{"compound": "2H-tungsten(IV) selenide", "system": "Cr on the W site, dopant-favourable growth limit, (Δμ_Cr, Δμ_W) = (-2.11, -1.83) eV with respect to the elements", "method": "r²SCAN+rVV10 with HSE06 band edges", "remark": "not checked against measurements", "defect formation energy ΔHD,q (q = -1, EF = EV) [eV]": 1.99, "defect formation energy ΔHD,q (q = -2, EF = EV) [eV]": 3.60}
{"compound": "adlayer of dmap on Al-terminated θ-CuAl2(001)", "system": "1.83 nm² cell, dmap: 1-dimethylamino-2-propoxide", "method": "rev-vdW-DF2", "remark": "the surface itself rearranges; may be far too high, as forms that rebuild the surface were set aside", "eΦ at an adsorbate coverage of 4.4 per nm² [eV]": 2.68}
{"compound": "gaseous TiF(NH2)⁻", "system": "doublet, anion of: amidofluorotitanium", "method": "ωB97X-D3(BJ)", "zero-point vibrational energy [eV]": 0.667, "minimum harmonic frequency ω_min [cm-1]": 97, "highest harmonic frequency [cm-1]": 3654}
{"compound": "4H-SiC", "space_group": "P63mc", "system": "interstitial Mo", "method": "r2SCAN", "shortest Mo–C separation, defect charge +4 [Å]": 1.85, "shortest Mo–C separation, defect charge +1 [Å]": 2.19, "shortest Mo–Si separation, defect charge 0 [Å]": 2.21}
{"compound": "gas-phase reaction Al(iPr-amd)(CH3)2 → Al(CH3CH(CH2)NC(CH3)NCH(CH3)CH3)(CH3) + CH4", "system": "iPr-amd: N,N'-diisopropylacetamidinate", "method": "r²SCAN+rVV10//PBE0-D3(BJ)", "remark": "not checked against measurements", "reaction enthalpy ΔrH at T = 298 K [kJ/mol]": 133.2}
{"compound": "boron nitride (BN)", "space_group": "F-43m", "system": "As on the B site, charge state +2", "method": "HSE06", "remark": "from a small supercell, whose images affect the defect strongly", "As-N bond length (4 nearest N atoms) [Å]": 1.73, "As–N bond-stretching force constant (4 nearest N neighbours) [eV/Å²]": 28.7}
{"compound": "solid C3H6F5NOSi (SMILES C[N+]1(C)O[Si-]1(F)(F)C(F)(F)F)", "system": "orthorhombic molecular crystal, Pnma (No. 62), Z = 4", "method": "rev-vdW-DF2", "remark": "this method missed its lab check on differences between like compounds; probably too high, as the crystal has no thermal expansion or disorder", "subl. entropy (298 K, 1 bar) [J/(mol K)]": 183}
{"compound": "amorphous oxide of In and Zn in the atomic ratio 1:5", "system": "Zn atom (bonded to 5 O; to 4 O without the defect; 3.67 Å from the defect) at an O vacancy (charge +2; the missing O was bonded to 4 Zn; nearest metals Zn at 2.1 Å, Zn at 2.5 Å, Zn at 2.6 Å, Zn at 2.7 Å and Zn at 3.7 Å)", "method": "r2SCAN", "remark": "not checked against measurements; a learned potential made the glass; includes a lasting rearrangement of the glass; without the cell's charged background, about 0.2 eV higher per unit of positive charge; with the core hole its sign may differ", "initial-state ΔBE(Zn 1s) vs. the Zn mean in the defect-free film [eV]": 0.06, "initial-state zinc 1s core-electron binding energy minus that of the same atom without the defect [eV]": -0.21}
{"compound": "SiO2/Si(001) stack (structure 3)", "system": "added F atom (bonded to 1 Si at 1.61 Å; 0.7 Å into the amorphous SiO2 from the interface) at a Si dangling bond (backed by three Si) with added F (charge 0; 0.1 Å into the Si from the interface) in a stack", "method": "HSE06", "remark": "one small model of the interface", "ground-state intrinsic atomic orbital charge q_IAO of F [e]": -0.53}
{"compound": "amorphous oxide of In and Ga in the atomic ratio 3:1", "system": "O atom (bonded to 4 In; 3.23 Å from the defect) at an O vacancy (charge 0; the missing O was bonded to 2 In and 1 Ga; nearest metals Ga at 1.6 Å, In at 2.0 Å, In at 2.6 Å, In at 2.9 Å and In at 3.7 Å)", "method": "LAK on r²SCAN geometries", "remark": "such values missed their lab check; a learned potential made the glass", "¹⁷O quadrupole coupling constant (C_Q) [MHz]": 3.27}
{"compound": "B3-type Ga0.75Sc0.25N with Y at 4.17% cation-site occupancy", "system": "zero stress, one Ga34Sc12Y2N48 special quasirandom structure (SQS)", "method": "r²SCAN+rVV10", "mean net Bader charge of Ga [e]": 1.62, "mean net Bader charge of Sc [e]": 1.88, "mean net Bader charge of Y [e]": 1.97, "mean net Bader charge of N [e]": -1.70}
{"compound": "Ga_i in a-Si:H ([H] = 10 at.%)", "system": "q = +1, cell-to-cell mean", "method": "DD-PBE0 on r²SCAN geometries", "remark": "not checked against measurements; a learned potential made the glass; a saddle is unconfirmed; an electronic state is unsure; may be too low, as a lower state was found", "barrier to diffuse 10 Å from its lowest-energy site [eV]": 2.14}
{"compound": "SrSnO3 crystallized in a perovskite lattice", "system": "biaxially strained (110) film, ε = +2%, Pnma structure, pseudocubic axes apc ≤ bpc", "method": "PBEsol on r²SCAN+rVV10 geometries", "remark": "this method missed its lab check", "ε∞ along a": 4.55, "b-axis optical permittivity": 4.55, "cc component of the high-frequency dielectric tensor ε∞": 4.57}
{"compound": "bare Ru(0001)", "system": "N atom (bonded to H and 2 Si) of intact adsorbed SiMe3(NHSiMe3), coverage 0.99 per nm²", "method": "r²SCAN ΔSCF on r²SCAN+rVV10 geometries", "remark": "not checked against measurements; at best metastable, as a reacted form is lower", "core-level N 1s binding-energy shift (relative to N bonded to H and 2 Si in gaseous SiMe3(NHSiMe3), after adding the adsorbate-free surface's work function) [eV]": -0.63, "initial-state part of the N 1s shift (relative to N bonded to H and 2 Si in gaseous SiMe3(NHSiMe3), after adding the adsorbate-free surface's work function) [eV]": 1.33, "final-state (screening) part of the N 1s shift (relative to N bonded to H and 2 Si in gaseous SiMe3(NHSiMe3), after adding the adsorbate-free surface's work function) [eV]": -1.96}
{"compound": "hydrogen-covered silicon (001) 2×1 surface", "system": "reaction SiHCl(g) + H* → SiH2Cl* (insertion in a surface bond) at a surface Ge atom next to Si, 2.36 nm² supercell", "method": "transition-state theory on ωB97M-V//r²SCAN+rVV10 with a CCSD(T) cluster correction", "remark": "not checked against measurements; a lower path may exist", "decadic logarithm of the rate per available site in 1/s, from the gas phase over the barrier, at 1 Torr and 400 °C": 3.7, "decadic logarithm of the rate per available site in 1/s, from the gas phase over the barrier, at 1 Torr and 600 °C": 3.3, "decadic logarithm of the rate per available site in 1/s, from the gas phase over the barrier, at 1 Torr and 800 °C": 3.1, "decadic logarithm of the rate per available site in 1/s, from the gas phase over the barrier, at 1 Torr and 1000 °C": 3.0, "log10 of the rate coefficient in s⁻¹ for crossing the barrier out of the adsorbed state at 400 °C": 9.9, "log10 of the rate coefficient in s⁻¹ for crossing the barrier out of the adsorbed state at 600 °C": 10.6}
{"compound": "α-quartz SiO2", "space_group": "P3221", "system": "interstitial Au, charge +2, spin 1/2, about C2 symmetry, nucleus: Si with 4 O at 1.59 to 1.66 Å, 3.33 Å from the atom with the most spin, mean of 2 alike", "method": "r²SCAN on HSE06 geometries", "remark": "the isotropic part lacks core polarization", "isotropic hyperfine constant a(²⁹Si) [MHz]": 3.63, "axial component b of the ²⁹Si hyperfine tensor (A∥ = a + 2b) [MHz]": -0.28}
{"compound": "Mo3Al", "space_group": "Pm-3n", "system": "antisite mixing between the sublattices, LRO parameter 0.50, ordered = 1, random = 0", "method": "PBEsol", "typical nearest-neighbor distance d(Al–Al) [Å]": 2.73, "typical distance d(Al–Mo) to the closest Mo atom [Å]": 2.72, "typical nearest-neighbor distance d(Mo–Mo) [Å]": 2.45}
{"compound": "hydroxylated m-ZrO2 (-111) surface, bridging OH density 4.5 nm⁻², following replacement of 3.0 OH nm⁻² by F", "system": "1.33 nm² supercell", "method": "HSE06//r²SCAN+rVV10", "highest occupied energy level in the top half of the slab with respect to vacuum [eV]": -7.73, "CBM of the slab's upper half vs. vacuum [eV]": -2.13}
{"compound": "the reaction cyclo[CCHCHCHCHCH]* → cyclo[CCCHCHCHCH]* + H* on Mo(110)", "method": "RPBE//rev-vdW-DF2", "remark": "not checked against measurements", "ΔE_rxn (species adsorbed separately) [eV]": -0.77}
{"compound": "aqueous half-reaction [MoF3(OH)(H2O)2] + H⁺ + e⁻ ⇌ [MoF3(H2O)3]", "method": "r²SCAN-D4/SMD//B3LYP-D4 with no outer waters", "remark": "the same calculation in ωB97M-V/SMD missed its lab check; the method's mean absolute error on like measurements is 0.26 V", "E°_red (vs. SHE) [V]": -0.44}
{"compound": "fluorinated α-Al2O3 (0001) surface with an F coverage of 15.3 nm⁻²", "system": "ligand transfer F* + HBr → Br* + HF, which hands Br to a top Al atom (originally bonded to 3 O and 3 F), 1.37 nm² supercell", "method": "transition-state theory on ωB97M-V//r²SCAN+rVV10", "remark": "r2SCAN+rVV10 missed its lab check on barriers; a lower path may exist", "log10 of the rate in s⁻¹ at which a free site reacts over the barrier with the gas at 1 Torr, 150 °C": -38.0, "log10 of the rate in s⁻¹ at which a free site reacts over the barrier with the gas at 1 Torr, 250 °C": -30.2, "log10 of the rate in s⁻¹ at which a free site reacts over the barrier with the gas at 1 Torr, 350 °C": -24.8, "log10 of the unimolecular rate constant in s⁻¹ at 150 °C, adsorbed state to transition state": -30.6}
{"compound": "gaseous SiCl", "system": "name: chlorosilylidyne radical", "method": "PBE0-D3(BJ)//ωB97X-D3(BJ)", "remark": "this method's mean absolute error is over its lab check's limit", "EA_adiab [eV]": 1.30}
{"compound": "CHCHCHCC adsorbed on Al-terminated Al3Ta(110)", "method": "rev-vdW-DF2", "remark": "this method missed its lab check", "formation energy (reference species: CH4(g), H2(g)) [eV]": 6.42}
{"compound": "the gas-phase reaction Al(CH3)I2 → AlI + CH3I", "method": "transition-state theory on PBE0-D3(BJ) with Lindemann falloff", "remark": "the same calculation in ωB97M-V missed its lab check on main-group rates", "log10 k (s⁻¹) at 300 °C in 100 Pa N2": -19.9}
{"compound": "Ge(110) with H termination away from the reaction site", "system": "reaction Si3H8(g) → Si2H5* + SiH3* (dissociative adsorption) at two bonded surface atoms (bare Ge and bare Ge), 1.36 nm² supercell", "method": "transition-state theory on HSE06-D3(BJ)//r²SCAN+rVV10", "remark": "r2SCAN+rVV10 missed its lab check on barriers", "decadic logarithm of the rate per available site in 1/s, from the gas phase over the barrier, at 1 Torr and 300 °C": -0.5, "decadic logarithm of the rate per available site in 1/s, from the gas phase over the barrier, at 1 Torr and 400 °C": -0.4, "decadic logarithm of the rate per available site in 1/s, from the gas phase over the barrier, at 1 Torr and 500 °C": -0.3, "log10 of the rate coefficient in s⁻¹ for crossing the barrier out of the adsorbed state at 300 °C": 5.1, "log10 of the rate coefficient in s⁻¹ for crossing the barrier out of the adsorbed state at 400 °C": 6.1, "log10 of the rate coefficient in s⁻¹ for crossing the barrier out of the adsorbed state at 500 °C": 6.8}
{"compound": "reaction Al(EtCp)Cl* → Al(EtCp)* + Cl* on Al/Ir-terminated IrAl(110)", "method": "harmonic transition-state theory on r²SCAN+rVV10//rev-vdW-DF2", "remark": "the same calculation in rev-vdW-DF2 missed its lab check on barriers", "lg(k_fwd/s⁻¹) at 200 °C": -2.1, "lg(k_fwd/s⁻¹) at 300 °C": 0.4, "lg(k_fwd/s⁻¹) at 400 °C": 2.1, "log10 of the reverse reaction rate per site in s⁻¹ at unit coverages and 300 °C": 6.1}
{"compound": "the aqueous cleavage of the Ge-O bond of Ge(OH)3-OSiH3 (a cluster model of SiGe's oxide) by H3PO4", "system": "3 further explicit waters, etchant at 1 mol/L, associative path", "method": "LC-ωPBE-D3(BJ)/SMD//B3LYP-D4", "remark": "this method missed its lab check", "Gibbs free energy of the reactant complex relative to the separated reactants at 25 °C [kJ/mol]": 18.1, "relative Gibbs energy of TS1 (Ge-O formation, 25 °C, separated reactants taken as zero) [kJ/mol]": 32.8, "relative free energy ΔG of the adduct IM1 at 25 °C (separated reactants taken as zero) [kJ/mol]": 19.3, "ΔG of TS2 vs. separated reactants (H transfer, 25 °C) [kJ/mol]": 39.0, "ΔG(separated reactants → adduct Int2) at 25 °C [kJ/mol]": 40.6, "Gibbs free energy of the product complex relative to the separated reactants at 25 °C [kJ/mol]": 24.1}
{"compound": "amorphous phase of In-Ga-Zn-O with 2:1:1 cation stoichiometry", "system": "Zn atom (bonded to 4 O; 3.07 Å from the defect) at interstitial H (charge -1; as a hydroxyl; nearest metals Ga at 2.5 Å, Ga at 2.6 Å, In at 2.8 Å, Ga at 3.1 Å and Ga at 3.1 Å)", "method": "r2SCAN", "remark": "not checked against measurements; a learned potential made the glass; it may ionize in a larger cell; metals trap two of the electrons, and in HSE06 such forms are almost never as stable as charge +1; includes a lasting rearrangement of the glass; without the cell's charged background, about 0.2 eV higher per unit of positive charge; with the core hole its sign may differ", "initial-state ΔBE(Zn 1s) vs. the Zn mean in the defect-free film [eV]": -0.11, "initial-state zinc 1s core-electron binding energy minus that of the same atom without the defect [eV]": 0.02}
{"compound": "reduced-density amorphous InGaZnO4 (ρ = 5.24 g cm⁻³)", "system": "24 In atoms, pristine structure from quench run 4", "method": "r2SCAN", "remark": "not checked against measurements; a learned potential made the glass", "std dev of initial-state ΔBE(In 1s) over atomic sites [eV]": 0.35, "min. In 1s ΔEB (initial state, vs. mean) [eV]": -0.57, "largest upward shift of the In 1s core-level binding energy from its site-averaged value (initial-state model) [eV]": 0.86}
{"compound": "bixbyite In2O3", "space_group": "Ia-3", "system": "Y on In's site, charge +1, spin 1/2, on the In site with 6 O at a mean 2.19 Å, about C2 symmetry, nucleus: In with 6 O at 2.16 to 2.24 Å, 2.24 Å from the atom with the most spin, mean of 2 alike", "method": "HSE06", "remark": "the isotropic part lacks core polarization", "¹¹⁵In HFC tensor principal value closest to zero [MHz]": -51.4, "intermediate-magnitude principal value of the ¹¹⁵In hyperfine tensor [MHz]": -52.2, "A(¹¹⁵In) principal value (largest in magnitude) [MHz]": -55.0}
{"compound": "gas-phase ion-pair formation e⁻ + nPrNH2 → nPr⁺ (rearranged) + NH2⁻ + e⁻", "system": "parent molecule: propylamine", "method": "r²SCAN-D4//ωB97X-D3(BJ)", "remark": "not checked against measurements", "thermochemical onset at 0 K [eV]": 9.97}
{"compound": "clean (100)-oriented TiN surface", "system": "reaction Mo(PhEt)2 → C16H19Mo* + H* (by C-H scission, on the surface's metal atoms; Mo(PhEt)2 = bis(ethylbenzene)molybdenum) at a full inhibitor layer of aniline (bound by aniline → C6H6N* + ½ H2; 4.5 per nm²), less one molecule per cell,, surface cell area 1.78 nm²", "method": "optB88-vdW//r²SCAN+rVV10", "remark": "not checked against measurements; a structure isn't fully relaxed; other bonds change too", "transition-state energy referenced to the reactants at infinite separation [eV]": 0.68, "shift of the transition-state energy by the inhibitor, inhibited less uninhibited surface, each at its best site [eV]": 0.78, "reaction energy to the adsorbed products, relative to the separated reactants [eV]": 0.52}